DFT results

Sn3Ni2 (10-11) in R-3c, 10.5 Å film by BLYP → density of states within about 0.2 eV of the Fermi level 0.529 states/eV per atom
Ga2RhRu in P4/mmm, neutral vacancy on the Rh sublattice, 32-atom cell, from the pure elements by r2SCAN+SOC (remark: doubtful: it includes the strain energy of another functional's geometry) → defect formation energy 1.52 eV
Ru2Ge3 in I4/mmm by PBEsol+DMFT → largest lasting moment of a d shell in the paramagnet 0.302 μB, largest instantaneous moment of a d shell 1.492 μB, mass enhancement of the quasiparticles 1.374
ZnHg2Te3 (11-20) in P3m1, 9.0 Å film by HSE12s → ionization energy 5.55 eV
BaAg4As2 in P42/mnm by DFT (PBEsol) → computed band gap 0.00 eV
Pd3Pt (100) in I4/mmm, 5.8 Å film by HSE06 hybrid DFT → computed band gap 0.00 eV
Ca5SrSe6 in C2/m, Cl incorporated on the Se sublattice (site 1 of 2), 1 in 18 by r2SCAN meta-GGA → computed widest gap near the Fermi level 2.596 eV, computed gap between filled and empty levels 0.000 eV
Al3Ru2 in I4/mmm, Si incorporated on the Ru sublattice, 1 in 10 by r2SCAN meta-GGA → density of states within about 0.4 eV of the Fermi level 0.292 states/eV per atom
IrCuO4 in I41md, neutral O vacancy (next to 1 Cu and 2 Ir), 24-atom cell by HSE06 hybrid DFT → density of states within about 0.4 eV of the Fermi level 0.304 states/eV per atom
WTaSe4 in Pmma, atomically thin sheet, 1 layer by HISS → work function 5.61 eV
Au3V (100) in P4/nmm, 4.7 Å film by r2SCAN meta-GGA → surface energy 1.23 J/m2
Fe5Pt4Pd in P2/m by PET-OMat-S (machine-learned potential) → bulk modulus 214 GPa